DFT results

[harmonic transition-state theory on rev-vdW-DF2] *MoF5 → *MoF4 + *F on Mo(110) predosed with oxygen to 10.7 atoms nm⁻², 1.12 nm² cell (remark: this method missed its lab check on clean surfaces' barriers; the layer has a lower arrangement that the search missed; the barrier may be too high, as the path starts above the reactants' lowest state; the layer rearranges into a higher form than its reference, and a lower one may exist; may be too fast, as any rise to the separated fragments isn't counted): common logarithm of the reaction probability per surface collision from the gas phase at 300 °C, layer blocking not included = -0.1
[harmonic transition-state theory on RPBE//rev-vdW-DF2] reaction Ru(dmpd)2* → Ru(CH3C(CH)CHC(CH2)CH3)(dmpd)* + H* on Ru(10-15) precovered with 5.9 O per nm², 1.69 nm² cell, dmpd: 2,4-dimethylpentadienyl (remark: the layer rearranges into a higher form than its reference, and a lower one may exist; the search may have missed a lower arrangement of the layer; may be too fast, as any rise to the separated fragments isn't counted): common logarithm of the reaction probability per surface collision from the gas phase at 300 °C, layer blocking not included = -19.6
[harmonic transition-state theory on RPBE//rev-vdW-DF2] the reaction O3* → O2* + O* on Rh(211) precovered with 1.7 (MeCp) per nm², 1.78 nm² cell (remark: the layer has a lower arrangement that the search missed; no saddle was found on the path): common logarithm of the reaction probability per surface collision from the gas phase at 300 °C, layer blocking not included = 0.0
[harmonic transition-state theory on rev-vdW-DF2] the reaction CH3CH2OH* → CH3CH2O* + H* on Ir(111) precovered with 1.9 (MeCp) per nm², 1.61 nm² cell (remark: this method missed its lab check on clean surfaces' barriers; any barrier to entering the layer is left out): common logarithm of the reaction probability per surface collision from the gas phase at 300 °C, layer blocking not included = -3.0